Calculations on the reaction SiH2FCl⁺(g) → SiHFCl⁺(g) + H(g) with ωB97M-V//ωB97X-D3(BJ) (remark: not checked against measurements) yield a dissociation energy D_0 of 0.38 eV.
With ωB97X-D3(BJ), we obtain for gaseous ZrH3⁺ (singlet, cation of: zirconium trihydride) a Zr–H interatomic distance (central atom to ligand) of 1.785 angstrom and an angle subtended at Zr by two H atoms of 107 deg.
Calculations on an H atom (of a hydroxyl; nearest O at 1.033 and 1.49 Å; its O has Ga at 1.99 Å (which has 5 O), In at 2.23 Å (4 O), In at 2.33 Å (6 O)) at an O vacancy holding two H (charge +2; as one H on metal and a hydroxyl; the missing O was bonded to 3 In and 1 Zn; nearest metals In at 1.9 Å, In at 2.3 Å, Zn at 2.6 Å, In at 2.8 Å and In at 3.4 Å) in amorphous In-Ga-Zn oxide (In:Ga:Zn = 10:1:1) with HSE06 on r2SCAN geometries (remark: such values missed their lab check, which had only other elements; a learned potential made the glass) yield a quadrupolar coupling C_Q(²H) of 0.126 MHz and an EFG asymmetry parameter η of 0.04.
Calculations on substitutional chlorine (Cl_Si) in diamond cubic Si in Fd-3m (spin magnetic moments of 0 and 1 μB in charge states +1 and 0, respectively) with r²SCAN (remark: the spin is unsure; may be a broken-symmetry spin state; such energies were too low in their lab check) yield a vertical emission energy for radiative electron capture at charge state +1 of 0.22 eV, a vertical photoionization energy for electron emission from charge state 0 of 0.42 eV, a classical (Franck-Condon) emission energy for radiative hole capture at charge 0 of 0.36 eV and a vertical optical transition energy for hole ionization at q = +1 of 0.56 eV.
With r2SCAN on r2SCAN+rVV10 geometries, we obtain for a free-standing (101) film of 4 cation layers cut from anatase (I41/amd) TiO2 (bare) (remark: not checked against measurements) a surface energy γ (mean of both faces) of 0.7 J/m² and an absolute vacuum-level difference between the two surfaces of 0.00 eV.
Calculations on the reaction Pd* + Cl* + Hacac(g) → Pd(acac)* + HCl(g) at a top Pd atom (originally bonded to 4 Cl) on α-phase PdCl2(110) (periodic surface cell, 1.55 nm² in area) with rev-vdW-DF2//r2SCAN+rVV10 (remark: not checked against measurements; a state may be metastable) yield a ΔE_rxn for the ligand-uptake step of 1.01 eV.
With r2SCAN ΔSCF, we obtain for a Zn atom (neighbours O at 1.97, 1.97, 2.00 and 2.04 Å; nearest metal Zn at 2.87 Å; 3.69 Å from the defect) at an O vacancy (charge +2; the missing O was bonded to 3 In and 1 Zn; nearest metals In at 2.0 Å, In at 2.2 Å, In at 2.6 Å, Zn at 2.8 Å and Zn at 2.9 Å) in a-In-Zn-O (cation ratio In:Zn = 1:3) (remark: not checked against measurements; a learned potential made the glass; includes a lasting rearrangement of the glass; without the cell's charged background, about 0.2 eV higher per unit of positive charge) a Zn 2p core-level binding energy shift relative to the Zn average in the defect-free film of 0.11 eV.
With optB88-vdW on rev-vdW-DF2 geometries, we obtain for an ordered monolayer of the alcohol C8H18O (R-OH → RO* + ½ H2, R = octyl) on unmodified cobalt (0001) (packing density 4.76 molecules/nm², 1 per supercell) (remark: not checked against measurements; noisy by about 0.05 eV) a φ (uncoated substrate) of 5.23 eV.
With r²SCAN, we obtain for the Σ49 (9-14)[11-2] symmetric tilt grain boundary in bcc Ta (remark: not checked against measurements; may depend on the cell's size) a W_sep (to plain, relaxed crystal faces) of 4.24 J/m².
Calculations on the decomposition of adsorbed SiCl2OCH(CH2N(CH3)2)(CH3) to adsorbed dmap and SiCl2 on silicon-terminated NiSi2(111) (dmap: 1-dimethylamino-2-propoxide) with rev-vdW-DF2 yield a breaking O-Si bond distance at the TS of 2.23 angstrom, a transition-state imaginary-mode wavenumber with immobile slab atoms, sign dropped of 38 cm^-1, a net charge on the adsorbate at the saddle point (Bader partitioning) of -0.67 e and a change in forward activation energy on including zero-point energy of -0.03 eV.
With ωB97M-V/SMD//B3LYP-D4, we obtain for the H3PO4-induced splitting of the Si–N bond in a water-solvated silicon nitride cluster (Si(NH2)2F-NHSiH3) (with 3 extra explicit water molecules and 1 M etchant, via an associative route) (remark: this method missed its lab check; the change with temperature is unreliable; probably overstates the barrier, as another protonated group would leave first; ωB97M-V's Si-N barriers are far below those from measured etch rates) a Gibbs free energy of activation ΔG‡ at 80 °C for the greatest climb from the reactants or any previously reached minimum of 25.8 kJ mol⁻¹, a log10 k (Eyring, per bond, k in s⁻¹, 80 °C, 1 M etchant) of 9.1, a Gibbs free energy of activation ΔG‡ at 160 °C for the greatest climb from the reactants or any previously reached minimum of 36.7 kJ mol⁻¹ and a log10 k (Eyring, per bond, k in s⁻¹, 160 °C, 1 M etchant) of 8.5.
With RPBE//rev-vdW-DF2, we obtain for the loss of one H atom from adsorbed AlH2Cl to the Al/Ni-terminated NiAl(110) surface, leaving AlHCl* and H* (remark: this method puts whole depositions too far uphill) a ΔE_rxn (species adsorbed separately) of -0.25 eV.
With rev-vdW-DF2, we obtain for the reaction Ru(tmm)(CO)3* → Ru(CH2C(CH)CH2)(CO)3* + H* on Ru(10-15) (tmm: trimethylenemethane) (remark: it probably has a faster way to split) a breaking C-H bond distance at the TS of 1.57 angstrom, a transition-state imaginary-mode wavenumber with immobile slab atoms, sign dropped of 867 cm^-1, a net charge on the adsorbate at the saddle point (Bader partitioning) of -1.23 e and a change in forward activation energy on including zero-point energy of -0.18 eV.
Calculations on the abstraction reaction CoCl2 + CH3 → CoCl + CH3Cl in the gas phase with ωB97X-D3(BJ) yield a Hirshfeld charge q(Co) in the first product of 0.31 e, an interatomic distance R(C-Cl) of the newly created bond in the second product of 1.77 angstrom, a Mayer bond order of the new C-Cl bond in the second product of 0.97 and a Hirshfeld (stockholder) charge on the second product's C atom of -0.08 e.
With r2SCAN on r2SCAN+rVV10 geometries, we obtain for the reaction P-O + H2O → P-OH + H-O of one molecule with one P-O bond in amorphous Si28B6P4O75 (BPSG, 3 B : 2 P : 14 Si) (at one 1.58 Å bond selected for low product energy, attacked P coordinated by 4 O, leaving O by 1 P and 1 Si, P–O–Si angle 122°) (remark: not checked against measurements; the glass is a bond-switching model) a pre-reactive complex energy relative to the separated reactants (free molecule and empty glass) of -0.42 eV.
With one-shot HSE06 on r2SCAN+rVV10 orbitals and geometries, we obtain for an unsupported 6-cation-layer (010) slab cleaved from ferroelectric o-Hf0.5Zr0.5O2 (Pca21) (polarization along the c axis, alternating Hf/Zr layers, coverage of 2 NH3 per 27 Å² on each surface) (remark: not checked against measurements) a surface energy γ (mean of both faces, relative to the crystal and free NH3 at 0 K) of 0.6 J/m², a formation energy relative to monoclinic P21/c bulk and gas-phase NH3 at 0 K of 231.3 meV per cation, a parent-crystal ΔE vs. bulk monoclinic (P21/c) of 66.1 meV per cation and a binding energy per adsorbed NH3 relative to the pristine film (negative for favorable binding) of -1.024 eV.